According to HSE06 hybrid DFT, the L-Mg2NF (001) surface (7.5 Å thick film) has an absorptance of the freestanding film at 589 nm of 0.000 % and an absorptance of the freestanding film at 193 nm of 6.258 %.

At the MS-B86bl level, a two-dimensional crystal of CaPS3 in #12 (1-layer slab) shows an absorptance of the freestanding film at 589 nm of 0.000 % and an absorptance of the freestanding film at 193 nm of 13.40 %.

According to r2SCAN+rVV10, the (100) surface of CsH2I in Pmmn (10.8 Å film) has an absorptance of the freestanding film at 589 nm of 0.000 % and an absorptance of the freestanding film at 193 nm of 11.82 %.

At the HSE06 hybrid DFT level, the pyrite-type SiN2 (001) surface (4.4 Å thick film) shows an absorptance of the freestanding film at 589 nm of 0.000 % and an absorptance of the freestanding film at 193 nm of 3.465 %.

At the HSE06 hybrid DFT level, a two-dimensional crystal of WMoSTe3 in #11 (1-layer slab) shows an absorptance of the freestanding film at 589 nm of 8.001 % and an absorptance of the freestanding film at 193 nm of 14.62 %.

At the r2SCAN+D3(BJ) level, a sheet of SnPtS2Se2 in C2/m (2 layers) shows an absorptance of the freestanding film at 589 nm of 10.65 % and an absorptance of the freestanding film at 193 nm of 23.01 %.

According to r2SCAN meta-GGA, the Zn2HfO4 (010) surface in #55 (9.6 Å thick film) has an absorptance of the freestanding film at 589 nm of 0.000 % and an absorptance of the freestanding film at 193 nm of 17.31 %.

At the HSE06+D3(BJ) level, a two-dimensional crystal of scandium orthotantalate in #10 (2L) shows an absorptance of the freestanding film at 589 nm of 0.000 % and an absorptance of the freestanding film at 193 nm of 18.41 %.

At the rev-vdW-DF2 level, a two-dimensional crystal of boron monoselenide in #166 (2L) shows an absorptance of the freestanding film at 589 nm of 0.000 % and an absorptance of the freestanding film at 193 nm of 37.96 %.

According to r2SCAN meta-GGA, the cadmium monoxide (001) surface in #225 (11.8 Å thick film) has an absorptance of the freestanding film at 589 nm of 2.787 % and an absorptance of the freestanding film at 193 nm of 16.48 %.

According to GW (G0W0@PBEsol), a two-dimensional crystal of AlB3N2P2 in #8 (1-layer slab) has an absorptance of the freestanding film at 589 nm of 0.000 % and an absorptance of the freestanding film at 193 nm of 15.27 %.

At the HSE12 level, the (001) surface of LiCaSb in Pnma (12.3 Å film) shows an absorptance of the freestanding film at 589 nm of 7.327 % and an absorptance of the freestanding film at 193 nm of 15.43 %.